Simulation summary

Calculations on PdPt₃GeSi₃ [Pm, #6] with DFT (LDA) yield a formation enthalpy of -0.65 eV atom⁻¹.
Calculations on BiAsO₄ (bismuth(III) arsenate) [I-4, #82] with MACE-MPA-0 (machine-learned potential) yield a formation enthalpy of -1.32 eV atom⁻¹. In the lab, BiAsO4 (phase not stated) shows a formation enthalpy of -795.21 kJ/mol (298.15 K).
With DFT-PBEsol, we obtain for MoCr3Si4 [R3] a formation enthalpy of -0.35 eV atom⁻¹.
Calculations on hexagonal Ni2In [P63/mmc] with DFT-PBE yield a formation enthalpy of 0.00 eV atom⁻¹.
Calculations on NbBiSr₂O₆ [I4/m, #87] with DFT (LDA) (remark: doubtful: it includes the strain energy of another functional's geometry) yield a formation enthalpy of -2.88 eV atom⁻¹.
With DFT (LDA), we obtain for PbSnCSe [R3m] a formation enthalpy of 0.62 eV atom⁻¹.
Calculations on cubic LAO with MACE-MPA-0+D3(BJ) (machine-learned potential) yield a formation enthalpy of -3.58 eV atom⁻¹. When La2Al2O6 (R-3c) is measured, the formation enthalpy is -3588 kJ/mol, or -3.7185 eV/atom (298 K).
Calculations on AlB₂Sb₃ [Cmcm, #63] with rev-vdW-DF2 yield a formation enthalpy of 0.79 eV atom⁻¹.
With MACE-MPA-0 (machine-learned potential), we obtain for CaHfAg7Hg3 [Pm] a formation enthalpy of -0.05 eV atom⁻¹.
With r²SCAN+rVV10, we obtain for ZnCuO₂ [P3m1, #156] (remark: doubtful: it includes the strain energy of another functional's geometry) a formation enthalpy of -1.09 eV atom⁻¹.
Calculations on SnTiPb₂O₆ [Pmm2, #25] with DFT-PBE yield a formation enthalpy of -1.82 eV atom⁻¹.
Calculations on Ni₂Pt₃Fe₅ [P4/mmm, #123] with DFT-PBEsol yield a formation enthalpy of -0.11 eV atom⁻¹.
Calculations on WCr₆Ca₄O₁₆ [C2, #5] with PBE+U yield a formation enthalpy of -2.38 eV atom⁻¹.
Calculations on InGaS3 [Cm] with DFT (LDA) yield a formation enthalpy of -0.65 eV atom⁻¹.
Calculations on W₃Ta₂CN₄ [P-6m2, #187] with DFT-r2SCAN yield a formation enthalpy of -0.50 eV atom⁻¹.
Calculations on Zn₂N [R-3m, #166] with optB88-vdW yield a formation enthalpy of 0.28 eV atom⁻¹.
With DFT-PBEsol, we obtain for cubic lanthana (remark: doubtful: it includes the strain energy of another functional's geometry) a formation enthalpy of -3.45 eV atom⁻¹. As measured, La2O3 (A-type hexagonal, P-3m1) has a formation enthalpy of -1793.7 kJ/mol.
Calculations on Mo3SnS8 [P-6m2] with r²SCAN+rVV10 yield a formation enthalpy of -0.78 eV atom⁻¹.
Calculations on AlGa₂YN₄ [Pm, #6] with PET-OMat-S (machine-learned potential) yield a formation enthalpy of -0.91 eV atom⁻¹.
Calculations on Fe₂As (diiron arsenide) [P4/nmm, #129] with DFT (LDA) (remark: doubtful: it includes the strain energy of another functional's geometry) yield a formation enthalpy of -0.17 eV atom⁻¹.
Calculations on tetragonal thallium monoselenide with DFT-PBE yield a formation enthalpy of -0.27 eV atom⁻¹. Measurements on TlSe (I4/mcm) find a formation enthalpy of -61.3 kJ/mol (298 K).
With optB86b-vdW, we obtain for NbTaC2 [P4/mmm] a formation enthalpy of -0.68 eV atom⁻¹.
Calculations on Al₄Ga₂PAs₅ [Cm, #8] with MACE-MPA-0 (machine-learned potential) yield a formation enthalpy of -0.46 eV atom⁻¹.
With PBE+D3, we obtain for ordered In₀.₂₅Ga₀.₇₅S [P3m1, #156] (remark: doubtful: it includes the strain energy of another functional's geometry) a formation enthalpy of -0.71 eV atom⁻¹.